Computed values

| Compound | Symmetry | System | Theory | CBM depth below vacuum [eV] |
|---|---|---|---|---|
| CaCuS₃Y | #63 | (011) face, Cu termination above S, from the bulk band edges | r²SCAN | 4.35 |